Within transition-state theory on r2SCAN+rVV10, the reaction C3H7O* + H2O → iPrOH + OH* at a full inhibitor layer of isopropanol (bound by iPrOH → C3H7O* + ½ H2; 3.4 per nm²) on bare Cu(111) (1.48 nm² cell, gas at 10 Pa) (remark: this method missed its lab check on layers' densities and losses) is found to have a log10 of the site-normalised net rate (s⁻¹) at 150 °C, parallel reactions not considered of 0.1, a log10 of the site-normalised net rate (s⁻¹) at 250 °C, parallel reactions not considered of 1.3, a log10 of the site-normalised net rate (s⁻¹) at 350 °C, parallel reactions not considered of 2.0 and a log10 of the site-normalised net rate (s⁻¹) at 450 °C, parallel reactions not considered of 2.5. Within transition-state theory on r2SCAN+rVV10, the reaction Mo(CO)6 → Mo(CO)5* + CO* at a full inhibitor layer of ethanol (bound by EtOH → C2H5O* + ½ H2; 6.7 per nm²), less one molecule per cell, on bare TiN(100) (1.78 nm² cell, gas at 10 Pa) (remark: not checked against measurements; a product has no bond to the surface, and might desorb; with estimated vibrations) is found to have a log10 of the reverse rate constant in s⁻¹ at 250 °C of 12.7. The reaction Hf(NEtMe)4 → Hf(NEtMe)3* + NEtMe* (Hf(NEtMe)4 = tetrakis(ethylmethylamido)hafnium) on amorphous HfO2 with 6.7×10¹⁴ OH/cm² (1.19 nm² cell) was studied in ωB97M-V//r2SCAN+rVV10 (remark: r2SCAN+rVV10 missed its lab check on barriers; one patch of a glass that a learned potential made), where its saddle-point energy relative to the isolated reactants equals -1.11 eV. The reaction O-H* + Mn(iPr-amd)2 → O-Mn(iPr-amd)* + HiPr-amd (Mn(iPr-amd)2 = bis(N,N'-diisopropylacetamidinato)manganese) at a full inhibitor layer of (dimethylamino)trimethylsilane (bound by SiMe3(NMe2) + H* → SiC3H9* + C2H7N; 2.8 per nm²), less one molecule per cell, on amorphous SiO2 with 4.1 OH per nm² (1.45 nm² cell) was studied in rev-vdW-DF2//r2SCAN+rVV10 (remark: not checked against measurements; crowded by its periodic images; one patch of a glass that a learned potential made; the slab has a lower form), where its ΔE‡ (from the adsorbed state) equals 0.79 eV. The reaction Y(MeCp)3 → C18H20Y* + H* (by C-H scission; Y(MeCp)3 = tris(methylcyclopentadienyl)yttrium) at a full inhibitor layer of (dimethylamino)trimethylsilane (bound by SiMe3(NMe2) → SiC5H14N* + ½ H2; 2.0 per nm²) on W (110), bare (1.48 nm² cell, gas at 10 Pa) was studied in transition-state theory on rev-vdW-DF2//r2SCAN+rVV10 (remark: not checked against measurements; the inhibitors move aside, over an unknown barrier; with estimated vibrations), where its Arrhenius activation energy Ea with the adsorbed state as initial state, T = 250 °C equals 1.36 eV, its log10 of the rate constant from the adsorbed state in s⁻¹ at 250 °C equals 0.0, its log10 of the reverse rate constant in s⁻¹ at 250 °C equals 6.4 and its log10 of the reaction probability at 250 °C equals -11.7. The reaction Ru(EtCp)2 → C14H17Ru* + H* (by C-H scission; Ru(EtCp)2 = bis(ethylcyclopentadienyl)ruthenium) at a full inhibitor layer of FC6H4NH2 (bound by FC6H4NH2 → C6H5NF* + ½ H2; 2.5 per nm²), less one molecule per cell, on Ru (0001), bare (1.57 nm² cell, gas at 10 Pa) was studied in transition-state theory on rev-vdW-DF2//r2SCAN+rVV10 (remark: not checked against measurements; assumes that the H is carried off; with estimated vibrations), where its log10 of the site-normalised net rate (s⁻¹) at 150 °C, parallel reactions not considered equals 3.4, its log10 of the site-normalised net rate (s⁻¹) at 250 °C, parallel reactions not considered equals 2.4 and its log10 of the site-normalised net rate (s⁻¹) at 350 °C, parallel reactions not considered equals 1.8.